First-principles data

r2SCAN+U run on TiV2O7 in Pa-3 finished: density ρ = 2.76 g/cm3, formation energy with respect to competing phases = -17 meV per atom